Relaxed structures from a DFT study of these cases:
- bis(N,N'-diisopropylacetamidinato)manganese adsorbed on a full inhibitor layer of (dimethylamino)trimethylsilane (bound by SiMe3(NMe2) + H* → SiC3H9* + C2H7N; 2.8 per nm²) on amorphous SiO2 with 4.1 OH per nm²
- the reaction O-H* + Mn(iPr-amd)2 → O-Mn(iPr-amd)* + HiPr-amd (Mn(iPr-amd)2 = bis(N,N'-diisopropylacetamidinato)manganese) at a full inhibitor layer of (dimethylamino)trimethylsilane (bound by SiMe3(NMe2) + H* → SiC3H9* + C2H7N; 2.8 per nm²) on amorphous SiO2 with 4.1 OH per nm²
- the reaction O-[C3H9Si]* + Mn(iPr-amd)2 → O-Mn(iPr-amd)* + [C3H9Si]iPr-amd (Mn(iPr-amd)2 = bis(N,N'-diisopropylacetamidinato)manganese) at a full inhibitor layer of (dimethylamino)trimethylsilane (bound by SiMe3(NMe2) + H* → SiC3H9* + C2H7N; 2.8 per nm²) on amorphous SiO2 with 4.1 OH per nm²
- bis(N,N'-diisopropylacetamidinato)manganese adsorbed on a full inhibitor layer of (dimethylamino)trimethylsilane (bound by SiMe3(NMe2) + H* → SiC3H9* + C2H7N; 2.8 per nm²), less one molecule per cell, on amorphous SiO2 with 4.1 OH per nm²
- the reaction O-H* + Mn(iPr-amd)2 → O-Mn(iPr-amd)* + HiPr-amd (Mn(iPr-amd)2 = bis(N,N'-diisopropylacetamidinato)manganese) at a full inhibitor layer of (dimethylamino)trimethylsilane (bound by SiMe3(NMe2) + H* → SiC3H9* + C2H7N; 2.8 per nm²), less one molecule per cell, on amorphous SiO2 with 4.1 OH per nm²
- the reaction O-[C3H9Si]* + Mn(iPr-amd)2 → O-Mn(iPr-amd)* + [C3H9Si]iPr-amd (Mn(iPr-amd)2 = bis(N,N'-diisopropylacetamidinato)manganese) at a full inhibitor layer of (dimethylamino)trimethylsilane (bound by SiMe3(NMe2) + H* → SiC3H9* + C2H7N; 2.8 per nm²), less one molecule per cell, on amorphous SiO2 with 4.1 OH per nm²

They can include metastable forms and reference structures, such as a clean host or a free molecule. Learned potentials proposed many of the starting structures, and made any amorphous part.

A slab (C25H70MnN4O60Si32, net moment 5 μB), relaxed in r2SCAN+rVV10 with the first 34 atoms held:
192
Lattice="12.0481 0 0 -0.1842 12.0409 0 0 0 30" pbc="T T F"
H 6.495 8.504 6
H 1.397 2.37 6.221
H 5.891 4.253 6.189
H 11.44 11.547 6.236
O 0.269 11.591 6.618
O 0.771 2.226 6.933
O 8.161 3.645 7.092
H 10.633 4.226 7.212
Si 6.606 3.958 7.436
Si 6.571 8.685 7.449
Si 0.771 0.764 7.654
O 7.192 10.182 7.744
H 2.94 4.14 7.884
Si 9.444 3.98 8.027
O 5.941 2.668 8.148
O 7.549 7.546 8.092
O 5.076 8.57 8.086
O 2.237 0.405 8.21
O 6.488 5.182 8.481
O 9.145 0.083 8.704
O 11.695 0.874 8.784
O 9.067 5.368 8.81
O 3.884 10.753 8.875
O 9.703 2.679 8.951
Si 7.654 6.183 8.968
Si 7.948 10.878 9.001
Si 3.326 0.06 9.346
Si 10.2 1.178 9.301
Si 4.285 9.267 9.312
O 8.806 9.659 9.647
O 2.968 8.441 9.835
O 6.863 11.426 10.101
O 5.329 9.28 10.562
O 2.308 11.819 10.685
Si 3 4.316 9.332
O 2.956 5.906 9.501
O 4.461 1.175 9.665
Si 5.347 2.53 9.652
O 4.377 3.768 9.978
O 1.806 3.592 10.155
O 7.321 6.458 10.523
Si 2.811 7.037 10.619
O 6.543 2.658 10.744
O 10.347 1.111 10.908
Si 9.232 9.499 11.206
O 1.388 6.792 11.378
O 10.714 10.052 11.457
O 11.764 3.294 11.562
O 4.125 7.043 11.595
O 9.059 3.201 11.71
Si 1.333 3.341 11.685
O 9.031 7.988 11.716
Si 7.129 11.486 11.707
Si 10.47 2.397 11.904
Si 7.615 2.49 11.938
Si 4.98 8.4 11.917
Si 7.705 7.084 11.954
Si 2.026 0.32 12.132
O 7.885 0.901 12.068
O 8.235 10.4 12.087
O 2.013 1.952 12.224
O 0.331 11.89 12.37
O 6.42 7.951 12.527
O 1.76 4.586 12.663
O 5.915 11.183 12.734
Si 11.404 10.681 12.78
Si 1.196 6.117 12.872
O 4.004 9.258 12.876
O 8.048 5.971 13.058
O 2.79 11.653 13.247
O 0.241 9.446 13.331
O 10.704 1.909 13.415
O 7.104 2.93 13.411
O 11.835 5.986 13.67
O 1.951 7.27 13.759
O 10.308 11.343 13.794
Si 3.387 10.306 13.942
H 4.278 3.116 14.283
Si 1.133 8.565 14.36
Si 5.957 11.333 14.37
Si 10.216 0.779 14.457
H 4.96 4.71 14.628
O 6.092 0.87 14.67
Si 7.269 1.967 14.718
Si 8.388 6.124 14.653
H 6.623 7.464 14.732
O 8.675 1.179 14.802
O 9.758 6.963 14.823
O 2.289 9.569 14.874
O 4.573 10.732 14.943
H 1.407 2.571 15.117
C 4.412 3.87 15.064
Si 11.306 6.578 15.146
O 7.2 10.621 15.073
H 3.42 4.228 15.344
O 7.12 6.9 15.335
O 8.66 4.733 15.409
O 0.093 7.981 15.433
H 9.57 9.239 15.405
H 7.922 4.181 15.722
O 11.016 0.838 15.831
H 3.054 7.294 15.928
H 1.763 11.786 15.902
O 6.912 2.852 16.033
H 0.268 3.59 16.019
C 0.999 2.781 16.111
C 9.486 9.662 16.404
H 4.335 0.877 16.494
Si 5.326 3.179 16.527
O 11.51 5.706 16.454
H 4.674 6.951 16.545
H 10.277 10.406 16.517
Si 7.808 10.419 16.62
H 1.818 3.156 16.728
Si 0.224 1.25 16.814
C 3.613 6.963 16.801
C 1.232 11.867 16.851
H 3.304 5.937 17.014
H 6.399 8.423 17.045
H 0.725 10.913 17.028
H 9.685 8.859 17.114
C 4.516 1.657 17.232
H 8.893 0.64 17.264
H 9.098 6.568 17.358
C 6.575 9.378 17.538
H 7.153 0.534 17.552
H 6.054 5.285 17.611
H 5.622 9.911 17.602
H 1.986 11.995 17.63
C 7.907 12.018 17.583
H 3.552 1.949 17.655
H 3.541 8.891 17.694
C 5.517 4.386 17.913
H 10.428 4.881 17.916
H 5.108 1.235 18.048
C 3.331 7.855 18
Mn 0.302 6.441 18.124
H 7.523 6.808 18.11
H 8.07 4.428 18.176
H 4.544 4.691 18.285
C 8.552 6.504 18.297
N 1.934 7.705 18.357
C 11.537 1.491 18.508
H 10.758 2.255 18.486
H 6.916 9.184 18.558
H 8.089 11.749 18.63
H 6.046 3.908 18.738
N 10.006 4.646 18.821
H 11.084 0.561 18.858
H 2.125 3.163 18.939
H 2.613 4.858 18.891
C 8.604 5.089 18.862
H 5.287 7.496 18.897
H 8.998 7.209 19
H 10.74 10.484 19.041
H 0.248 1.79 19.236
C 4.235 7.499 19.186
C 1.281 8.55 19.151
H 2.804 10.072 19.161
H 9.482 9.284 19.293
N 0.025 8.192 19.409
C 2.371 4.027 19.556
N 0.097 4.831 19.557
H 3.98 6.507 19.564
C 1.913 9.794 19.721
H 1.215 10.631 19.698
C 10.917 4.466 19.807
C 10.272 9.847 19.792
H 4.111 8.209 20.006
H 6.964 5.581 20.117
H 3.253 3.79 20.155
C 7.914 5.056 20.217
C 1.193 4.416 20.433
C 11.302 8.906 20.414
H 7.692 4.048 20.567
H 9.809 10.481 20.554
H 10.015 7.212 20.782
H 2.206 9.633 20.762
H 1.792 6.448 20.854
H 9.498 3.393 21.018
H 0.907 3.535 21.017
H 8.498 5.574 20.979
H -0.077 9.518 21.031
C 10.514 3.76 21.068
H 11.163 2.896 21.212
C 1.57 5.531 21.404
C 10.624 7.913 21.354
H 10.628 4.407 21.94
H 11.365 7.338 21.909
H 2.451 5.248 21.984
H 0.755 5.737 22.098
H 9.975 8.428 22.067

A slab (C17H52MnN2O60Si32, net moment 5 μB), relaxed in r2SCAN+rVV10 with the first 34 atoms held:
164
Lattice="12.0481 0 0 -0.1842 12.0409 0 0 0 30" pbc="T T F"
H 6.495 8.504 6
H 1.397 2.37 6.221
H 5.891 4.253 6.189
H 11.44 11.547 6.236
O 0.269 11.591 6.618
O 0.771 2.226 6.933
O 8.161 3.645 7.092
H 10.633 4.226 7.212
Si 6.606 3.958 7.436
Si 6.571 8.685 7.449
Si 0.771 0.764 7.654
O 7.192 10.182 7.744
H 2.94 4.14 7.884
Si 9.444 3.98 8.027
O 5.941 2.668 8.148
O 7.549 7.546 8.092
O 5.076 8.57 8.086
O 2.237 0.405 8.21
O 6.488 5.182 8.481
O 9.145 0.083 8.704
O 11.695 0.874 8.784
O 9.067 5.368 8.81
O 3.884 10.753 8.875
O 9.703 2.679 8.951
Si 7.654 6.183 8.968
Si 7.948 10.878 9.001
Si 3.326 0.06 9.346
Si 10.2 1.178 9.301
Si 4.285 9.267 9.312
O 8.806 9.659 9.647
O 2.968 8.441 9.835
O 6.863 11.426 10.101
O 5.329 9.28 10.562
O 2.308 11.819 10.685
Si 3.014 4.306 9.327
O 3.046 5.902 9.453
O 4.472 1.16 9.661
Si 5.356 2.515 9.657
O 4.373 3.739 9.991
O 1.794 3.627 10.15
O 7.302 6.45 10.521
Si 2.862 7.02 10.573
O 6.539 2.632 10.765
O 10.333 1.098 10.907
Si 9.217 9.476 11.207
O 1.418 6.777 11.265
O 10.697 10.028 11.465
O 11.743 3.267 11.56
O 4.142 7.038 11.586
O 9.041 3.183 11.739
Si 1.31 3.335 11.671
O 9.016 7.962 11.708
Si 7.117 11.467 11.718
Si 10.451 2.373 11.914
Si 4.973 8.407 11.92
Si 7.603 2.458 11.967
Si 7.68 7.075 11.954
Si 1.996 0.308 12.125
O 7.894 0.873 12.082
O 8.211 10.366 12.09
O 1.991 1.943 12.199
O 0.299 11.875 12.354
O 6.416 7.97 12.527
O 1.713 4.59 12.648
Si 1.173 6.136 12.743
Si 11.389 10.656 12.784
O 5.918 11.189 12.776
O 3.983 9.257 12.874
O 7.986 5.962 13.072
O 11.711 6.149 13.317
O 0.234 9.429 13.338
O 2.733 11.63 13.255
O 10.678 1.873 13.424
O 7.089 2.869 13.449
O 1.931 7.227 13.699
O 10.294 11.302 13.813
Si 3.343 10.288 13.95
Si 1.117 8.507 14.338
Si 5.927 11.301 14.418
Si 10.208 0.739 14.473
H 4.29 3.395 14.461
H 5.221 4.891 14.595
Si 8.338 6.183 14.658
O 6.097 0.827 14.785
Si 7.265 1.935 14.778
O 9.723 7.013 14.76
H 6.689 7.673 14.762
O 8.674 1.136 14.856
H 1.89 1.849 14.928
Si 11.262 6.521 14.87
O 2.257 9.519 14.883
H 0.733 3.195 15.035
O 4.513 10.733 14.953
C 4.594 4.188 15.149
O 7.112 10.503 15.149
O 7.115 7.024 15.332
H 3.69 4.724 15.45
O 0.074 7.851 15.374
O 8.616 4.839 15.481
C 1.319 2.479 15.616
H 7.929 4.201 15.741
O 11.062 0.788 15.824
O 11.542 5.324 15.862
O 6.974 2.876 16.066
H 2.04 3.056 16.2
H 9.925 10.118 16.176
H 9.255 8.527 16.506
Si 5.508 3.516 16.623
Si 0.215 1.476 16.714
H 4.29 1.353 16.835
C 9.238 9.568 16.823
Si 7.536 10.297 16.762
H 2.124 7.236 16.862
H 1.441 11.496 16.86
H 6.195 8.238 17.147
H 6.479 5.68 17.324
H 8.561 0.538 17.35
H 10.719 3.245 17.37
H 2.882 5.75 17.437
H 6.806 0.45 17.532
C 4.552 2.179 17.499
H 5.255 9.7 17.497
C 1.119 0.103 17.581
C 2.765 6.819 17.638
H 3.747 7.292 17.578
C 6.241 9.236 17.583
C 7.552 11.936 17.66
C 5.989 4.843 17.825
Mn 11.513 5.378 17.752
H 9.628 9.626 17.843
H 3.624 2.6 17.898
C 11.408 2.606 17.942
H 0.241 11.523 18.154
H 1.877 0.49 18.266
H 5.117 1.78 18.345
H 5.107 5.234 18.336
H 0.094 3.201 18.504
H 6.666 4.447 18.585
H 8.378 6.738 18.587
H 6.471 9.129 18.647
H 10.803 2.074 18.68
H 7.666 11.734 18.73
N 0.832 6.377 18.995
C 2.135 7.013 19.011
H 2.032 8.096 19.18
H 8.774 4.279 19.448
N 10.762 6.01 19.542
C 8.553 7.058 19.618
H 8.953 8.073 19.585
C 11.889 6.664 19.833
H 3.128 5.35 19.958
C 3.028 6.429 20.105
H 4.025 6.877 20.076
H 7.59 7.08 20.135
C 9.533 6.107 20.302
C 8.937 4.709 20.44
H 0.828 8.264 20.875
H 9.618 4.051 20.982
H 7.98 4.737 20.965
C -0.052 7.633 20.975
H 11.111 8.266 21.033
H 2.606 6.594 21.098
H 9.744 6.486 21.31
H 0.027 7.092 21.922

A slab (C25H70MnN4O60Si32, net moment 5 μB), relaxed in r2SCAN+rVV10 with the first 34 atoms held:
192
Lattice="12.0481 0 0 -0.1842 12.0409 0 0 0 30" pbc="T T F"
H 6.495 8.504 6
H 1.397 2.37 6.221
H 5.891 4.253 6.189
H 11.44 11.547 6.236
O 0.269 11.591 6.618
O 0.771 2.226 6.933
O 8.161 3.645 7.092
H 10.633 4.226 7.212
Si 6.606 3.958 7.436
Si 6.571 8.685 7.449
Si 0.771 0.764 7.654
O 7.192 10.182 7.744
H 2.94 4.14 7.884
Si 9.444 3.98 8.027
O 5.941 2.668 8.148
O 7.549 7.546 8.092
O 5.076 8.57 8.086
O 2.237 0.405 8.21
O 6.488 5.182 8.481
O 9.145 0.083 8.704
O 11.695 0.874 8.784
O 9.067 5.368 8.81
O 3.884 10.753 8.875
O 9.703 2.679 8.951
Si 7.654 6.183 8.968
Si 7.948 10.878 9.001
Si 3.326 0.06 9.346
Si 10.2 1.178 9.301
Si 4.285 9.267 9.312
O 8.806 9.659 9.647
O 2.968 8.441 9.835
O 6.863 11.426 10.101
O 5.329 9.28 10.562
O 2.308 11.819 10.685
Si 3.04 4.289 9.321
O 3.104 5.886 9.431
O 4.479 1.152 9.662
Si 5.375 2.501 9.667
O 4.387 3.722 10.003
O 1.807 3.6 10.122
O 7.293 6.421 10.522
Si 2.877 7.008 10.536
O 6.55 2.61 10.786
O 10.333 1.087 10.908
O 1.397 6.751 11.145
Si 9.195 9.462 11.206
O 11.735 3.25 11.526
O 10.672 10.007 11.486
Si 1.3 3.305 11.633
O 4.118 7.041 11.592
O 9.023 7.935 11.658
Si 7.114 11.474 11.731
O 9.051 3.171 11.77
Si 10.455 2.353 11.926
Si 7.686 7.063 11.941
Si 4.977 8.397 11.92
Si 7.61 2.444 12.004
Si 1.948 0.286 12.11
O 7.934 0.863 12.077
O 8.168 10.326 12.097
O 1.959 1.921 12.203
O 0.248 11.858 12.31
O 6.416 7.946 12.501
O 1.69 4.581 12.587
Si 1.125 6.115 12.607
Si 11.349 10.655 12.797
O 5.932 11.263 12.833
O 4.029 9.26 12.904
O 8.042 5.978 13.078
O 11.633 6.136 13.125
O 2.626 11.557 13.24
O 10.731 1.88 13.447
O 0.167 9.438 13.415
O 7.105 2.861 13.479
O 1.862 7.194 13.588
O 10.272 11.315 13.825
Si 3.301 10.262 13.949
Si 1.066 8.434 14.308
H 4.265 2.676 14.441
Si 10.237 0.754 14.509
H 3.255 4.119 14.514
Si 5.873 11.391 14.475
Si 8.34 6.46 14.614
H 7.64 8.691 14.625
O 8.375 8.068 14.675
H 4.998 4.242 14.773
Si 11.399 6.243 14.754
O 6.194 0.886 14.922
O 8.721 1.158 14.881
Si 7.34 2.052 14.903
O 2.254 9.395 14.86
O 4.402 10.888 14.929
C 4.119 3.627 14.963
O 9.845 6.043 15.059
O 0.009 7.657 15.282
O 6.9 10.427 15.292
H 11.92 4.201 15.49
H 7.169 4.761 15.454
O 0.227 5.094 15.487
O 7.265 5.733 15.591
H 1.873 0.021 15.663
O 11.134 0.791 15.846
H 3.116 5.851 15.856
H 10.516 9.843 16.021
O 7.217 3.088 16.094
H 4.765 6.474 16.063
H 9.723 3.872 16.305
H 1.474 2.643 16.399
H 4.175 0.876 16.523
C 3.774 6.411 16.519
H 3.363 7.42 16.597
C 1.437 11.84 16.703
Si 3.829 3.262 16.765
H 11.169 3.141 17.044
H 7.129 7.779 17.036
C 10.924 10.148 16.986
Si 6.926 10.232 16.974
H 1.882 10.876 16.952
Si 11.65 11.865 17.004
C 1.997 3.254 17.141
H 1.551 4.246 17.118
H 8.739 8.486 17.104
C 10.173 3.539 17.241
H 4.613 9.38 17.229
H 8.764 11.9 17.208
H 2.101 0.554 17.321
C 4.481 1.604 17.274
H 5.565 1.585 17.335
H 11.682 9.412 17.263
C 7.71 8.615 17.429
H 7.401 0.56 17.643
H 9.581 2.698 17.618
H 4.653 11.109 17.572
H 10.122 10.074 17.722
C 5.203 10.177 17.685
C 7.822 11.693 17.712
Mn 7.254 4.158 17.823
H 10.81 5.486 17.82
N 4.567 4.489 17.886
C 3.859 5.811 17.914
H 1.809 2.808 18.121
H 4.07 1.293 18.236
C 10.241 4.656 18.271
H 2.829 5.666 18.272
H 5.585 6.966 18.5
H 7.671 8.53 18.517
N 8.882 5.071 18.62
C 11.536 0.561 18.69
H 11.998 1.542 18.799
H 5.295 9.958 18.754
H 8.031 11.508 18.77
H 10.475 0.659 18.925
C 4.574 6.76 18.855
H 4.024 7.701 18.918
H -0.006 3.865 19.181
C 4.797 3.918 19.164
H 10.649 6.915 19.222
N 5.936 3.345 19.322
H 11.798 11.938 19.438
C 11.025 4.133 19.481
C 8.712 5.991 19.611
H 6.09 0.646 19.699
H 8.234 2.038 19.887
H 10.54 3.238 19.877
H 4.674 6.352 19.86
H 2.918 4.632 19.952
C 9.846 6.945 19.955
H 9.46 7.964 19.989
C 3.719 3.946 20.208
N 7.558 6.054 20.211
H 3.285 2.946 20.299
H 11.096 4.86 20.286
H 4.612 1.192 20.495
C 5.701 1.207 20.55
H 7.535 8.903 20.529
C 6.27 2.625 20.558
H 5.903 8.228 20.56
C 7.78 2.593 20.715
H 8.182 3.605 20.718
H 10.274 6.737 20.938
C 6.842 8.293 21.11
H 4.119 4.213 21.187
H 5.848 3.171 21.41
C 7.403 6.894 21.389
H 5.998 0.691 21.465
H 8.052 2.091 21.645
H 5.489 6.038 21.921
H 8.364 7.031 21.908
H 6.652 8.819 22.05
C 6.481 6.161 22.364
H 6.878 5.168 22.586
H 6.371 6.712 23.301

A slab (C14H44MnN2O60Si31, net moment 5 μB), relaxed in r2SCAN+rVV10 with the first 34 atoms held:
152
Lattice="12.0481 0 0 -0.1842 12.0409 0 0 0 30" pbc="T T F"
H 6.495 8.504 6
H 1.397 2.37 6.221
H 5.891 4.253 6.189
H 11.44 11.547 6.236
O 0.269 11.591 6.618
O 0.771 2.226 6.933
O 8.161 3.645 7.092
H 10.633 4.226 7.212
Si 6.606 3.958 7.436
Si 6.571 8.685 7.449
Si 0.771 0.764 7.654
O 7.192 10.182 7.744
H 2.94 4.14 7.884
Si 9.444 3.98 8.027
O 5.941 2.668 8.148
O 7.549 7.546 8.092
O 5.076 8.57 8.086
O 2.237 0.405 8.21
O 6.488 5.182 8.481
O 9.145 0.083 8.704
O 11.695 0.874 8.784
O 9.067 5.368 8.81
O 3.884 10.753 8.875
O 9.703 2.679 8.951
Si 7.654 6.183 8.968
Si 7.948 10.878 9.001
Si 3.326 0.06 9.346
Si 10.2 1.178 9.301
Si 4.285 9.267 9.312
O 8.806 9.659 9.647
O 2.968 8.441 9.835
O 6.863 11.426 10.101
O 5.329 9.28 10.562
O 2.308 11.819 10.685
Si 3.009 4.302 9.33
O 3.031 5.898 9.465
O 4.473 1.162 9.664
Si 5.36 2.518 9.661
O 4.371 3.74 9.989
O 1.792 3.617 10.157
O 7.311 6.422 10.529
Si 2.858 7.023 10.579
O 6.545 2.662 10.764
O 10.357 1.097 10.904
Si 9.228 9.48 11.205
O 1.417 6.778 11.286
O 10.717 9.996 11.481
O 11.74 3.272 11.58
O 4.138 7.046 11.593
Si 1.307 3.321 11.677
O 9.024 7.96 11.69
Si 7.133 11.481 11.725
O 9.059 3.185 11.776
Si 10.461 2.354 11.932
Si 7.672 7.099 11.936
Si 4.974 8.414 11.92
O 7.938 0.885 11.993
Si 7.61 2.458 11.968
Si 2.013 0.295 12.131
O 8.226 10.371 12.093
O 1.975 1.927 12.206
O 0.339 11.807 12.373
O 6.431 8.009 12.482
O 1.717 4.574 12.658
Si 1.197 6.121 12.76
Si 11.433 10.59 12.805
O 5.976 11.263 12.85
O 4.018 9.27 12.893
O 7.963 6.054 13.135
O 2.777 11.624 13.238
O 10.72 1.818 13.427
O 11.74 6.135 13.375
O 0.246 9.334 13.357
O 7.085 2.821 13.452
O 1.982 7.192 13.713
O 10.381 11.231 13.868
Si 3.38 10.302 13.965
Si 1.182 8.47 14.361
Si 10.224 0.68 14.471
Si 5.945 11.369 14.498
O 8.649 0.95 14.682
Si 8.257 6.532 14.663
O 9.735 7.195 14.722
Si 7.348 1.933 14.822
O 6.121 0.877 14.941
Si 11.226 6.598 14.866
H 7.09 8.452 14.946
O 2.288 9.519 14.885
H 1.822 0.773 15.006
O 4.523 10.772 14.979
H 1.439 2.489 15.184
O 7.159 7.54 15.263
O 7.084 10.496 15.251
H 8.166 4.311 15.373
O 0.166 7.779 15.425
C 1.642 1.566 15.733
O 8.261 5.252 15.668
O 10.947 0.841 15.884
O 11.26 5.345 15.891
H 3.893 6.686 15.898
O 7.455 2.926 16.042
H 3.498 4.166 16.161
H 10.399 5.054 16.212
H 2.572 1.702 16.288
H 9.323 8.752 16.487
H 9.975 10.388 16.492
Si 0.227 1.095 16.836
H 2.384 7.012 16.772
C 3.455 6.835 16.888
Si 7.531 10.424 16.88
H 1.973 4.538 16.978
C 9.247 9.727 16.966
H 0.598 10.726 17.037
C 3.042 4.379 17.133
Mn 6.755 4.378 17.148
H 8.437 0.74 17.317
H 3.907 7.73 17.32
H 6.308 8.32 17.405
H 11.702 3.397 17.519
H 6.709 0.542 17.632
C 7.683 0.054 17.703
H 5.289 9.746 17.661
C 0.419 11.549 17.735
H 3.176 3.501 17.769
C 3.695 5.602 17.758
C 6.301 9.347 17.772
N 5.114 5.338 17.928
C 11.831 2.445 18.037
H 9.538 9.612 18.014
H 9.442 6.584 18.112
H 1.318 11.661 18.347
H 11.647 11.256 18.393
H 10.9 2.206 18.559
H 9.722 4.934 18.7
H 3.23 5.772 18.739
H 0.564 2.583 18.789
H 6.539 9.335 18.84
H 7.708 11.932 18.765
N 7.126 5.503 18.857
C 5.846 5.867 18.909
C 9.488 5.959 19.005
H 4.611 7.507 19.534
H 10.304 6.317 19.635
C 8.158 5.989 19.749
C 5.256 6.747 19.972
H 7.957 7.035 20.024
H 4.643 6.14 20.643
H 6.025 7.236 20.564
H 8.436 4.112 20.775
C 8.227 5.154 21.027
H 7.279 5.186 21.568
H 9.015 5.514 21.692

A molecule (C11H26N2Si), relaxed in r2SCAN+rVV10:
40
C11H26N2Si
Si 0.084 -0.24 -1.553
C -0.96 0.071 -3.087
H -1.941 -0.404 -3.015
H -1.106 1.115 -3.363
H -0.435 -0.409 -3.919
C 0.058 -2.1 -1.348
H -0.722 -2.403 -0.647
H 1.006 -2.473 -0.964
H -0.149 -2.582 -2.308
C 1.795 0.415 -1.923
H 2.455 0.282 -1.067
H 1.77 1.476 -2.182
H 2.223 -0.12 -2.775
C -0.764 2.93 -0.969
C -1.492 1.808 -0.231
C -2.891 1.562 -0.788
N -0.677 0.581 -0.161
C -0.176 0.177 1.068
C -0.939 0.559 2.317
N 0.882 -0.546 1.041
C 1.437 -1.155 2.234
C 0.833 -2.543 2.446
C 2.949 -1.247 2.062
H 0.211 3.117 -0.515
H -0.607 2.689 -2.021
H -1.347 3.852 -0.924
H -1.618 2.156 0.794
H -3.381 0.751 -0.246
H -2.866 1.298 -1.843
H -3.5 2.462 -0.682
H -0.762 -0.171 3.103
H -2.011 0.601 2.128
H -0.626 1.533 2.699
H 1.242 -0.549 3.13
H 1.266 -3.03 3.322
H 1.027 -3.167 1.571
H -0.25 -2.486 2.581
H 3.416 -1.701 2.938
H 3.379 -0.255 1.913
H 3.187 -1.853 1.185
